{"formula": "bare Mo(110) against amorphous Si3N4 having 4.3 NH2 and 4.3 NH sites per nm²", "case": "initial uptake of Mo(C6H6)2 after the inhibitor aniline (100 Pa; a full layer wherever it stays), precursor at 10 Pa", "xc": "transition-state theory on r2SCAN+rVV10 (no better than guessing on published processes)", "remark": "this method missed its lab check on sticking probabilities; first steps on ideal surfaces, not a film's selectivity; one patch of a glass that a learned potential made; the limits are for a further step that takes 1 s or no time; the slab has a lower form; this approach missed its lab check on selectivity; uptake on Mo(110) is rough; uptake on Si3N4 may be too low", "lower limit of log10 of the uptake rate on Mo(110) over that on Si3N4 (150 °C)": -2.8, "lower limit of log10 of the uptake rate on Mo(110) over that on Si3N4 (250 °C)": -2.2, "lower limit of log10 of the uptake rate on Mo(110) over that on Si3N4 (350 °C)": -1.8, "upper limit of log10 of the uptake rate on Mo(110) over that on Si3N4 (150 °C)": 0.9, "upper limit of log10 of the uptake rate on Mo(110) over that on Si3N4 (250 °C)": 0.6, "upper limit of log10 of the uptake rate on Mo(110) over that on Si3N4 (350 °C)": 0.4}